Simulation summary

## Cs2KMoF6 in Fm-3m
PBEsol+DMFT results
long-time d-shell moment in the paramagnet (maximum over sites): 2.859 Bohr magnetons
largest instantaneous d-shell magnetic moment: 2.953 Bohr magnetons

## monoclinic Sr₂Fe₂BiAsN in Cm
PBEsol+DMFT results
long-time d-shell moment in the paramagnet (maximum over sites): 0.957 Bohr magnetons
largest instantaneous d-shell magnetic moment: 2.067 Bohr magnetons
quasi-particle mass in units of the bare band mass: 1.943

## tetragonal TaMoCo₄Al₂ in P4/mmm, (001)-plane biaxial strain: -0.75%
PBEsol+DMFT results
long-time d-shell moment in the paramagnet (maximum over sites): 0.556 Bohr magnetons
largest instantaneous d-shell magnetic moment: 1.762 Bohr magnetons
quasi-particle mass in units of the bare band mass: 1.931

## Mn3Pt5 in P2/m
PBEsol+DMFT results
long-time d-shell moment in the paramagnet (maximum over sites): 3.829 Bohr magnetons
largest instantaneous d-shell magnetic moment: 3.951 Bohr magnetons

## monoclinic KRuO₃ in P2₁/m
PBEsol+DMFT results
long-time d-shell moment in the paramagnet (maximum over sites): 0.762 Bohr magnetons
largest instantaneous d-shell magnetic moment: 1.736 Bohr magnetons
quasi-particle mass in units of the bare band mass: 2.033

## hexagonal Co₃Ru in P-6m2
PBEsol+DMFT results
long-time d-shell moment in the paramagnet (maximum over sites): 0.729 Bohr magnetons
largest instantaneous d-shell magnetic moment: 1.613 Bohr magnetons
quasi-particle mass in units of the bare band mass: 1.916

## orthorhombic ScWRu in Imma, cell parameters taken from ScWFe
PBEsol+DMFT results
long-time d-shell moment in the paramagnet (maximum over sites): 0.048 Bohr magnetons
largest instantaneous d-shell magnetic moment: 1.497 Bohr magnetons
quasi-particle mass in units of the bare band mass: 1.065

## VSnSe3Te in Pm
PBEsol+DMFT results
long-time d-shell moment in the paramagnet (maximum over sites): 1.246 Bohr magnetons
largest instantaneous d-shell magnetic moment: 2.130 Bohr magnetons
quasi-particle mass in units of the bare band mass: 2.039

## cubic MnCr₄Al in F-43m
PBEsol+DMFT results
long-time d-shell moment in the paramagnet (maximum over sites): 1.753 Bohr magnetons
largest instantaneous d-shell magnetic moment: 2.654 Bohr magnetons
quasi-particle mass in units of the bare band mass: 2.319

## orthorhombic MgNiO₂ in Pmmm
PBEsol+DMFT results
long-time d-shell moment in the paramagnet (maximum over sites): 1.878 Bohr magnetons
largest instantaneous d-shell magnetic moment: 1.908 Bohr magnetons

## orthorhombic CrMnSb₂O₈ in Cmmm, applied [010]–[100] shear of +2.25%
PBEsol+DMFT results
long-time d-shell moment in the paramagnet (maximum over sites): 3.881 Bohr magnetons
largest instantaneous d-shell magnetic moment: 3.953 Bohr magnetons

## trigonal NbGe₇C₈ in P3m1, cell parameters taken from NbSi₇C₈
PBEsol+DMFT results
long-time d-shell moment in the paramagnet (maximum over sites): 0.110 Bohr magnetons
largest instantaneous d-shell magnetic moment: 1.629 Bohr magnetons
quasi-particle mass in units of the bare band mass: 1.065

## tetragonal CoGe₂ (cobalt digermanide) in P4₂/mnm
PBEsol+DMFT results
long-time d-shell moment in the paramagnet (maximum over sites): 0.162 Bohr magnetons
largest instantaneous d-shell magnetic moment: 1.345 Bohr magnetons
quasi-particle mass in units of the bare band mass: 1.256

## monoclinic VPtSe₃Te in Cm, (100)-plane biaxial strain: +3%
PBEsol+DMFT results
long-time d-shell moment in the paramagnet (maximum over sites): 1.346 Bohr magnetons
largest instantaneous d-shell magnetic moment: 2.109 Bohr magnetons

## rhombohedral MnFe₃Ge₄ in R3
PBEsol+DMFT results
long-time d-shell moment in the paramagnet (maximum over sites): 1.355 Bohr magnetons
largest instantaneous d-shell magnetic moment: 2.284 Bohr magnetons
quasi-particle mass in units of the bare band mass: 2.109

## orthorhombic MnMoPtNi in Pmmm, cell parameters taken from VMoPtNi
PBEsol+DMFT results
long-time d-shell moment in the paramagnet (maximum over sites): 1.783 Bohr magnetons
largest instantaneous d-shell magnetic moment: 2.648 Bohr magnetons
quasi-particle mass in units of the bare band mass: 2.816

## tetragonal MnS₂ (manganese disulphide) in P4₂/mnm
PBEsol+DMFT results
long-time d-shell moment in the paramagnet (maximum over sites): 2.846 Bohr magnetons
largest instantaneous d-shell magnetic moment: 3.151 Bohr magnetons

## cubic TiFeCoGe in F-43m
PBEsol+DMFT results
long-time d-shell moment in the paramagnet (maximum over sites): 0.615 Bohr magnetons
largest instantaneous d-shell magnetic moment: 1.745 Bohr magnetons
quasi-particle mass in units of the bare band mass: 1.904

## tetragonal CaNi₂As₂ in P4/nmm
PBEsol+DMFT results
long-time d-shell moment in the paramagnet (maximum over sites): 0.104 Bohr magnetons
largest instantaneous d-shell magnetic moment: 0.981 Bohr magnetons
quasi-particle mass in units of the bare band mass: 1.306

## cubic SrCu₃Ge₄O₁₂ in Im-3
PBEsol+DMFT results
long-time d-shell moment in the paramagnet (maximum over sites): 0.865 Bohr magnetons
largest instantaneous d-shell magnetic moment: 0.942 Bohr magnetons

## orthorhombic Nb₂RuIrO₈ in Imm2, (001)-plane biaxial strain: +0.5%
PBEsol+DMFT results
long-time d-shell moment in the paramagnet (maximum over sites): 0.802 Bohr magnetons
largest instantaneous d-shell magnetic moment: 1.424 Bohr magnetons

## orthorhombic Co₃Ir₃Al₅Ge in Cmm2
PBEsol+DMFT results
long-time d-shell moment in the paramagnet (maximum over sites): 0.337 Bohr magnetons
largest instantaneous d-shell magnetic moment: 1.352 Bohr magnetons
quasi-particle mass in units of the bare band mass: 1.527

## tetragonal MnRu₅Si₄ in P4/mmm
PBEsol+DMFT results
remark: not the ground state
long-time d-shell moment in the paramagnet (maximum over sites): 3.500 Bohr magnetons
largest instantaneous d-shell magnetic moment: 3.683 Bohr magnetons

## cubic Fe₃CoN₄ in P-43m
PBEsol+DMFT results
long-time d-shell moment in the paramagnet (maximum over sites): 0.278 Bohr magnetons
largest instantaneous d-shell magnetic moment: 1.835 Bohr magnetons
quasi-particle mass in units of the bare band mass: 1.414